Relaxed structures from a DFT study of W substituting for Al at the coincidence interface of RuAl(110) with Si-terminated 3C-SiC(111)

They can include metastable forms and reference structures, such as a clean host or a free molecule. Learned potentials proposed many of the starting structures, and made any amorphous part.

A periodic cell (Al77C80Ru78Si80W), relaxed in r2SCAN with the first 66 atoms held:
316
Lattice="-8.9482 8.4365 0 -5.9655 -12.6547 0 -0.5415 -0.1772 22.9711" pbc="T T T"
Si -8.289 -10.577 20.204
Si -5.266 -9.76 20.234
Si -10.53 -8.459 20.198
Si -4.512 -6.818 20.2
Si -12.781 -6.377 20.186
Si -9.772 -5.571 20.23
Si -6.78 -4.674 20.187
Si -14.988 -4.277 20.176
Si -3.815 -3.89 20.176
Si -11.979 -3.455 20.225
Si -9.026 -2.583 20.207
Si -6.049 -1.75 20.206
Si -3.044 -0.958 20.249
Si -11.249 -0.465 20.199
Si -8.294 0.38 20.213
Si -5.274 1.254 20.211
Si -10.504 2.497 20.154
Si -7.533 3.328 20.23
Si -9.776 5.386 20.202
Si -7.515 -7.658 20.253
C -7.003 -9.369 20.807
C -9.242 -7.257 20.842
C -3.278 -5.556 20.793
C -11.516 -5.171 20.834
C -8.513 -4.281 20.769
C -5.529 -3.414 20.829
C -2.553 -2.675 20.818
C -10.742 -2.168 20.755
C -12.961 -0.067 20.777
C -10.011 0.809 20.804
C -7.011 1.589 20.839
C -9.258 3.713 20.79
C -6.299 4.602 20.774
C -8.579 6.693 20.828
C -6.235 -6.356 20.936
C -13.73 -3.068 20.883
C -7.768 -1.312 20.882
C -4.812 -0.457 20.858
C -1.851 0.372 20.894
C -4.04 2.533 20.858
Ru -6.372 -0.106 22.499
Ru -6.388 -4.475 22.636
Ru -15.377 -4.432 22.608
Ru -3.488 -0.151 22.619
Ru -9.481 -8.559 22.699
Ru -6.478 -8.618 22.744
Ru -3.326 -4.41 22.695
Ru -9.369 -4.341 22.678
Ru -9.439 -0.077 22.74
Al -11.008 1.851 22.734
Al -10.937 -6.439 22.801
Ru -12.351 -4.352 22.76
Al -4.968 -2.362 22.795
Al -2.024 -2.256 22.817
Al -10.909 -2.214 22.808
Al -7.884 -2.237 22.832
Al -7.847 1.945 22.787
Ru -6.439 4.141 22.818
Al -7.944 6.161 22.79
Al -7.885 -10.7 22.891
Al -7.975 -6.51 22.857
Al -4.991 -6.472 22.894
Al -13.923 -2.303 22.874
Ru -12.575 -0.149 22.872
Al -4.851 2.02 22.853
Ru -9.382 3.953 22.886
Al -7.367 -4.182 1.83
Al -4.388 -4.202 1.833
Ru -5.879 -2.083 1.835
Ru -8.899 2.181 1.82
Ru -8.883 6.323 1.835
Ru -5.901 -10.545 1.909
Al -10.32 -8.409 1.903
Al -7.407 -8.407 1.856
Ru -11.858 -6.301 1.896
Ru -8.895 -6.269 1.889
Ru -5.914 -6.301 1.929
Al -13.357 -4.201 1.9
Al -10.401 -4.168 1.91
Ru -11.87 -2.057 1.889
Ru -8.867 -2.083 1.858
Ru -2.932 -2.062 1.861
Al -10.329 0.021 1.907
Al -7.373 0.03 1.86
Al -4.42 0.021 1.852
Al -1.393 0.001 1.888
Ru -11.864 2.104 1.905
Ru -5.876 2.128 1.852
Ru -2.892 2.098 1.905
Al -4.474 -8.419 1.986
Al -7.349 4.249 1.986
Al -10.452 4.256 1.951
Al -7.362 -10.544 4.032
Ru -8.849 -8.421 3.973
Ru -5.92 -8.422 4.021
Al -10.369 -6.302 4.008
Al -7.39 -6.294 4.009
Al -4.404 -6.31 4.039
Ru -14.84 -4.215 3.996
Ru -11.874 -4.196 3.998
Ru -8.871 -4.182 3.966
Ru -5.884 -4.184 3.959
Ru -2.945 -4.195 3.998
Al -13.356 -2.085 4.035
Al -10.376 -2.074 3.995
Al -7.381 -2.074 3.982
Al -4.393 -2.076 4.001
Al -1.425 -2.093 3.998
Ru -11.859 0.033 4.018
Ru -8.874 0.043 3.979
Ru -5.895 0.025 3.961
Ru -2.904 0.013 3.984
Al -10.366 2.139 4.016
Al -7.406 2.139 3.983
Al -4.402 2.125 4.002
Ru -8.899 4.241 3.996
Ru -5.876 4.235 3.99
Al -7.399 6.337 4.001
Al -10.33 -8.418 6.031
Al -7.375 -8.427 6.109
Al -4.413 -8.405 6.117
Ru -11.874 -6.311 6.112
Ru -8.855 -6.298 6.095
Ru -5.9 -6.305 6.144
Al -13.369 -4.193 6.105
Al -10.366 -4.191 6.054
Al -7.382 -4.184 6.053
Al -4.398 -4.197 6.112
Ru -11.861 -2.066 6.145
Ru -8.893 -2.072 6.092
Ru -5.884 -2.095 6.093
Al -10.369 0.042 6.106
Al -7.389 0.027 6.077
Al -4.396 0.012 6.064
Al -1.412 0.008 6.11
Ru -5.91 2.138 6.091
Ru -2.895 2.104 6.103
Al -10.391 4.241 6.095
Al -7.401 4.242 6.051
Ru -5.886 -10.528 6.167
Ru -2.894 -2.095 6.151
Ru -11.857 2.149 6.155
Ru -8.887 2.161 6.158
Ru -8.889 6.329 6.154
Al -10.335 -6.286 8.136
Ru -8.882 -4.19 8.135
Al -7.395 -2.085 8.129
Al -4.413 2.108 8.103
Ru -5.908 4.252 8.146
Al -7.404 -10.536 8.246
Ru -8.89 -8.426 8.156
Ru -14.86 -4.214 8.248
Ru -11.836 -4.18 8.172
Ru -5.919 -4.243 8.192
Al -4.386 -2.14 8.228
Al -10.379 -2.042 8.24
Ru -8.88 0.048 8.209
Ru -5.856 -0.004 8.155
Ru -2.924 -0.032 8.236
Ru -11.879 0.089 8.246
Al -7.366 2.089 8.223
Al -7.401 6.419 8.247
Ru -5.901 -8.377 8.256
Al -7.418 -6.324 8.274
Al -4.412 -6.293 8.291
Ru -2.866 -4.191 8.282
Al -13.327 -2.062 8.284
Al -1.412 -2.089 8.336
Al -10.361 2.139 8.319
Ru -8.819 4.262 8.292
Al -10.361 -8.415 10.119
Al -7.444 -8.498 10.192
Al -7.504 -4.201 10.178
Al -4.502 -4.206 10.156
Al -13.257 -4.102 10.182
Al -10.293 -4.06 10.198
Al -7.273 0.031 10.182
Al -10.409 0.064 10.233
W -7.244 4.261 10.226
Al -4.431 -8.439 10.285
Ru -11.834 -6.299 10.321
Ru -5.968 -2.117 10.259
Ru -8.821 -2.042 10.299
Al -4.421 -0.147 10.274
Al -1.496 0.055 10.261
Ru -5.751 2.104 10.312
Ru -3.017 2.1 10.347
Al -10.261 4.201 10.258
Ru -5.893 -10.542 10.371
Ru -9.058 -6.29 10.365
Ru -11.815 -2.056 10.46
Ru -8.771 2.067 10.53
Ru -11.961 2.215 10.651
Ru -6.08 -6.292 10.819
Ru -8.802 6.527 10.759
Ru -2.877 -2.302 10.857
Si -10.421 2.399 12.543
Si -8.298 -10.539 12.601
Si -5.369 -9.772 12.589
Si -4.515 -6.831 12.609
Si -12.729 -6.371 12.561
Si -9.756 -5.507 12.579
Si -15.012 -4.19 12.625
Si -12.003 -3.296 12.621
Si -9.046 -2.539 12.625
Si -6.076 -1.656 12.576
Si -11.327 -0.587 12.64
Si -5.357 1.327 12.614
Si -7.631 3.249 12.626
Si -10.572 -8.495 12.679
Si -7.596 -7.58 12.65
Si -6.791 -4.628 12.676
Si -3.856 -3.779 12.652
Si -3.124 -0.774 12.705
Si -8.349 0.471 12.653
Si -9.81 5.438 12.669
C -3.289 -5.508 13.138
C -6.291 -6.352 13.203
C -11.512 -5.058 13.207
C -2.589 -2.518 13.217
C -6.353 4.582 13.248
C -8.526 6.723 13.178
C -7.077 -9.276 13.288
C -9.322 -7.207 13.289
C -8.528 -4.241 13.285
C -5.559 -3.369 13.29
C -13.755 -2.989 13.314
C -7.799 -1.251 13.271
C -4.847 -0.385 13.286
C -13.048 -0.077 13.277
C -1.826 0.423 13.294
C -10.087 0.738 13.313
C -4.071 2.51 13.338
C -9.334 3.757 13.303
C -10.735 -2.172 13.408
C -7.071 1.647 13.37
Si -3.306 -5.54 15.109
Si -11.523 -5.09 15.128
Si -8.542 6.708 15.136
Si -7.065 -9.298 15.173
Si -9.298 -7.209 15.182
Si -6.292 -6.37 15.154
Si -8.538 -4.247 15.169
Si -5.564 -3.393 15.168
Si -13.764 -2.988 15.18
Si -2.6 -2.548 15.163
Si -10.765 -2.157 15.233
Si -7.801 -1.279 15.167
Si -4.832 -0.418 15.174
Si -13.029 -0.059 15.162
Si -1.832 0.408 15.18
Si -10.05 0.774 15.181
Si -7.059 1.654 15.211
Si -4.066 2.506 15.206
Si -9.313 3.751 15.171
Si -6.329 4.591 15.154
C -5.042 -5.107 15.737
C -6.552 -10.994 15.8
C -8.783 -8.887 15.829
C -5.804 -8.054 15.794
C -11.042 -6.787 15.768
C -8.027 -5.95 15.777
C -13.268 -4.694 15.767
C -10.27 -3.861 15.822
C -7.289 -2.983 15.794
C -4.317 -2.126 15.782
C -12.515 -1.738 15.816
C -1.331 -1.308 15.763
C -9.52 -0.891 15.833
C -6.55 -0.033 15.83
C -3.561 0.807 15.821
C -11.785 1.218 15.77
C -8.808 2.062 15.8
C -5.808 2.919 15.815
C -11.05 4.185 15.753
C -8.059 5.017 15.772
Si -6.547 -10.998 17.687
Si -8.78 -8.886 17.712
Si -5.794 -8.064 17.698
Si -11.033 -6.794 17.673
Si -8.027 -5.958 17.687
Si -5.045 -5.116 17.653
Si -13.261 -4.69 17.668
Si -10.271 -3.855 17.706
Si -7.288 -2.991 17.682
Si -4.312 -2.148 17.684
Si -12.506 -1.737 17.698
Si -1.331 -1.32 17.681
Si -9.522 -0.886 17.698
Si -6.546 -0.032 17.708
Si -3.561 0.805 17.706
Si -11.771 1.211 17.666
Si -8.786 2.057 17.683
Si -5.799 2.923 17.693
Si -11.037 4.17 17.661
Si -8.047 5.006 17.677
C -8.278 -10.593 18.323
C -5.287 -9.767 18.322
C -10.518 -8.472 18.302
C -7.512 -7.632 18.34
C -4.551 -6.796 18.301
C -12.776 -6.379 18.292
C -9.77 -5.552 18.319
C -6.772 -4.695 18.287
C -15.006 -4.264 18.292
C -3.817 -3.846 18.277
C -12.017 -3.442 18.314
C -9.009 -2.582 18.315
C -6.039 -1.73 18.32
C -3.064 -0.898 18.335
C -11.256 -0.47 18.293
C -8.277 0.371 18.323
C -5.287 1.232 18.326
C -10.526 2.476 18.271
C -7.535 3.311 18.311
C -9.781 5.423 18.289

A periodic cell (Al77C80Ru78Si80W), relaxed in r2SCAN with the first 66 atoms held:
316
Lattice="-8.9482 8.4365 0 -5.9655 -12.6547 0 -0.5415 -0.1772 22.9711" pbc="T T T"
Si -8.289 -10.577 20.204
Si -5.266 -9.76 20.234
Si -10.53 -8.459 20.198
Si -4.512 -6.818 20.2
Si -12.781 -6.377 20.186
Si -9.772 -5.571 20.23
Si -6.78 -4.674 20.187
Si -14.988 -4.277 20.176
Si -3.815 -3.89 20.176
Si -11.979 -3.455 20.225
Si -9.026 -2.583 20.207
Si -6.049 -1.75 20.206
Si -3.044 -0.958 20.249
Si -11.249 -0.465 20.199
Si -8.294 0.38 20.213
Si -5.274 1.254 20.211
Si -10.504 2.497 20.154
Si -7.533 3.328 20.23
Si -9.776 5.386 20.202
Si -7.515 -7.658 20.253
C -7.003 -9.369 20.807
C -9.242 -7.257 20.842
C -3.278 -5.556 20.793
C -11.516 -5.171 20.834
C -8.513 -4.281 20.769
C -5.529 -3.414 20.829
C -2.553 -2.675 20.818
C -10.742 -2.168 20.755
C -12.961 -0.067 20.777
C -10.011 0.809 20.804
C -7.011 1.589 20.839
C -9.258 3.713 20.79
C -6.299 4.602 20.774
C -8.579 6.693 20.828
C -6.235 -6.356 20.936
C -13.73 -3.068 20.883
C -7.768 -1.312 20.882
C -4.812 -0.457 20.858
C -1.851 0.372 20.894
C -4.04 2.533 20.858
Ru -6.372 -0.106 22.499
Ru -6.388 -4.475 22.636
Ru -15.377 -4.432 22.608
Ru -3.488 -0.151 22.619
Ru -9.481 -8.559 22.699
Ru -6.478 -8.618 22.744
Ru -3.326 -4.41 22.695
Ru -9.369 -4.341 22.678
Ru -9.439 -0.077 22.74
Al -11.008 1.851 22.734
Al -10.937 -6.439 22.801
Ru -12.351 -4.352 22.76
Al -4.968 -2.362 22.795
Al -2.024 -2.256 22.817
Al -10.909 -2.214 22.808
Al -7.884 -2.237 22.832
Al -7.847 1.945 22.787
Ru -6.439 4.141 22.818
Al -7.944 6.161 22.79
Al -7.885 -10.7 22.891
Al -7.975 -6.51 22.857
Al -4.991 -6.472 22.894
Al -13.923 -2.303 22.874
Ru -12.575 -0.149 22.872
Al -4.851 2.02 22.853
Ru -9.382 3.953 22.886
Al -7.364 -4.183 1.83
Al -4.384 -4.203 1.835
Ru -5.876 -2.083 1.835
Al -4.417 0.02 1.85
Ru -8.895 2.178 1.821
Ru -8.881 6.322 1.834
Ru -5.899 -10.546 1.907
Al -10.317 -8.411 1.904
Al -7.409 -8.409 1.858
Ru -11.854 -6.304 1.895
Ru -8.893 -6.27 1.889
Ru -5.912 -6.301 1.93
Al -13.351 -4.202 1.899
Al -10.397 -4.171 1.91
Ru -11.864 -2.059 1.885
Ru -8.863 -2.087 1.859
Ru -2.929 -2.062 1.861
Al -10.324 0.019 1.906
Al -7.37 0.028 1.86
Al -1.392 0.002 1.886
Ru -11.861 2.104 1.902
Ru -5.874 2.127 1.853
Ru -2.891 2.097 1.905
Al -10.451 4.254 1.948
Al -4.466 -8.42 1.978
Al -7.347 4.247 1.983
Al -7.363 -10.543 4.032
Ru -8.852 -8.422 3.978
Ru -5.905 -8.425 4.005
Al -10.364 -6.308 4.011
Al -7.387 -6.3 4.013
Al -4.393 -6.31 4.033
Ru -14.834 -4.213 3.99
Ru -11.865 -4.202 3.995
Ru -8.864 -4.186 3.968
Ru -5.878 -4.189 3.958
Ru -2.932 -4.197 4.001
Al -13.341 -2.088 4.02
Al -10.369 -2.078 3.994
Al -7.373 -2.079 3.984
Al -4.391 -2.08 3.998
Al -1.416 -2.093 3.995
Ru -11.85 0.032 4.014
Ru -8.865 0.037 3.978
Ru -5.888 0.022 3.96
Ru -2.901 0.012 3.984
Al -10.361 2.134 4.01
Al -7.398 2.134 3.983
Al -4.397 2.124 4.008
Ru -8.896 4.237 3.991
Ru -5.874 4.232 3.989
Al -7.393 6.336 3.995
Al -10.357 -8.422 6.048
Al -7.402 4.234 6.045
Ru -5.859 -10.532 6.144
Al -7.339 -8.43 6.067
Al -4.393 -8.407 6.107
Ru -11.868 -6.313 6.112
Ru -8.852 -6.308 6.11
Ru -5.884 -6.307 6.139
Al -13.353 -4.201 6.101
Al -10.361 -4.193 6.052
Al -7.368 -4.189 6.051
Al -4.391 -4.2 6.109
Ru -11.852 -2.075 6.138
Ru -8.881 -2.079 6.093
Ru -5.872 -2.093 6.099
Ru -2.886 -2.099 6.14
Al -10.364 0.032 6.1
Al -7.378 0.026 6.079
Al -4.391 0.011 6.064
Al -1.398 0.01 6.102
Ru -8.883 2.143 6.14
Ru -5.901 2.135 6.103
Ru -2.892 2.113 6.115
Al -10.365 4.24 6.113
Ru -8.872 6.335 6.138
Ru -11.846 2.148 6.153
Ru -8.839 -8.425 8.12
Ru -8.873 -4.204 8.133
Al -7.388 -2.086 8.141
Al -4.415 2.077 8.135
Al -7.334 -10.554 8.19
Ru -5.88 -8.382 8.238
Al -10.339 -6.294 8.152
Ru -14.827 -4.237 8.234
Ru -11.83 -4.204 8.174
Ru -5.906 -4.231 8.189
Al -10.383 -2.056 8.225
Al -4.366 -2.128 8.232
Ru -8.874 0.043 8.197
Ru -5.852 -0.003 8.165
Ru -2.901 -0.039 8.223
Ru -11.866 0.089 8.242
Al -7.374 2.112 8.23
Ru -5.896 4.245 8.171
Ru -8.826 4.258 8.241
Al -7.376 -6.31 8.266
Al -4.404 -6.291 8.295
Ru -2.875 -4.19 8.268
Al -13.307 -2.072 8.281
Al -1.39 -2.107 8.323
Al -10.342 2.15 8.321
Al -7.38 6.371 8.278
W -10.34 -8.501 10.152
Al -7.39 -8.477 10.202
Al -7.467 -4.162 10.168
Al -4.483 -4.201 10.152
Al -13.247 -4.111 10.191
Al -10.303 -4.116 10.19
Al -7.317 -0.008 10.187
Al -1.436 -0.005 10.242
Al -10.389 0.082 10.235
Al -10.243 4.204 10.227
Al -7.354 4.264 10.242
Al -4.412 -8.438 10.281
Ru -8.854 -2.07 10.282
Ru -5.934 -2.091 10.262
Al -4.391 -0.072 10.272
Ru -5.789 2.087 10.35
Ru -2.872 2.105 10.252
Ru -5.88 -10.542 10.357
Ru -11.786 -6.339 10.359
Ru -8.984 -6.329 10.368
Ru -11.79 -2.061 10.456
Ru -8.756 2.066 10.536
Ru -11.948 2.215 10.639
Ru -6.047 -6.261 10.781
Ru -8.784 6.511 10.777
Ru -2.876 -2.298 10.855
Si -10.411 2.403 12.533
Si -8.362 -10.525 12.583
Si -5.386 -9.766 12.583
Si -4.526 -6.823 12.602
Si -12.753 -6.393 12.575
Si -9.753 -5.53 12.591
Si -15.027 -4.189 12.629
Si -3.863 -3.781 12.648
Si -12.014 -3.302 12.619
Si -9.052 -2.542 12.619
Si -6.079 -1.651 12.579
Si -11.331 -0.583 12.638
Si -5.375 1.336 12.645
Si -7.615 3.254 12.644
Si -10.592 -8.476 12.693
Si -7.636 -7.566 12.652
Si -6.795 -4.632 12.672
Si -3.131 -0.774 12.705
Si -8.346 0.485 12.658
Si -9.82 5.433 12.668
C -3.292 -5.509 13.131
C -6.304 -6.354 13.199
C -11.523 -5.067 13.192
C -2.598 -2.52 13.213
C -8.544 6.725 13.178
C -7.102 -9.272 13.268
C -9.337 -7.2 13.341
C -8.533 -4.242 13.28
C -5.566 -3.369 13.285
C -13.767 -2.986 13.306
C -7.805 -1.25 13.262
C -4.853 -0.385 13.29
C -13.058 -0.074 13.267
C -1.844 0.433 13.283
C -10.09 0.74 13.311
C -9.333 3.758 13.301
C -6.375 4.58 13.292
C -10.744 -2.174 13.402
C -7.081 1.649 13.401
C -4.095 2.514 13.368
Si -3.309 -5.539 15.104
Si -11.528 -5.095 15.127
Si -8.551 6.706 15.139
Si -7.078 -9.296 15.16
Si -9.306 -7.206 15.204
Si -6.3 -6.37 15.153
Si -8.542 -4.248 15.168
Si -5.569 -3.392 15.165
Si -13.774 -2.986 15.175
Si -2.605 -2.547 15.161
Si -10.771 -2.157 15.228
Si -7.805 -1.278 15.164
Si -4.836 -0.416 15.179
Si -13.036 -0.058 15.156
Si -1.842 0.413 15.173
Si -10.055 0.777 15.179
Si -7.065 1.658 15.232
Si -4.08 2.509 15.216
Si -9.314 3.753 15.173
Si -6.336 4.593 15.171
C -5.046 -5.107 15.733
C -6.56 -10.991 15.794
C -8.79 -8.887 15.838
C -5.811 -8.055 15.789
C -11.05 -6.784 15.787
C -8.029 -5.946 15.788
C -13.274 -4.692 15.762
C -10.276 -3.861 15.817
C -7.293 -2.982 15.791
C -4.322 -2.126 15.782
C -12.521 -1.737 15.811
C -1.339 -1.304 15.761
C -9.526 -0.891 15.829
C -6.556 -0.035 15.835
C -3.567 0.808 15.828
C -11.791 1.218 15.767
C -8.817 2.063 15.807
C -5.817 2.922 15.836
C -11.054 4.185 15.75
C -8.069 5.02 15.785
Si -6.552 -10.996 17.683
Si -8.783 -8.887 17.715
Si -5.798 -8.065 17.695
Si -11.038 -6.791 17.68
Si -8.028 -5.955 17.691
Si -5.048 -5.116 17.651
Si -13.265 -4.69 17.666
Si -10.274 -3.855 17.704
Si -7.291 -2.991 17.681
Si -4.315 -2.148 17.684
Si -12.51 -1.736 17.694
Si -1.336 -1.319 17.68
Si -9.525 -0.886 17.696
Si -6.549 -0.033 17.711
Si -3.564 0.805 17.708
Si -11.775 1.211 17.664
Si -8.792 2.058 17.687
Si -5.804 2.924 17.703
Si -11.04 4.171 17.66
Si -8.054 5.007 17.682
C -8.28 -10.593 18.326
C -5.29 -9.767 18.321
C -10.521 -8.47 18.307
C -7.514 -7.631 18.342
C -4.554 -6.797 18.3
C -12.782 -6.377 18.296
C -9.771 -5.55 18.323
C -6.773 -4.693 18.289
C -15.01 -4.263 18.29
C -3.82 -3.847 18.276
C -12.02 -3.441 18.312
C -9.011 -2.582 18.314
C -6.041 -1.731 18.321
C -3.068 -0.898 18.337
C -11.259 -0.471 18.291
C -8.281 0.371 18.325
C -5.29 1.232 18.33
C -10.531 2.476 18.273
C -7.54 3.312 18.317
C -9.787 5.424 18.292
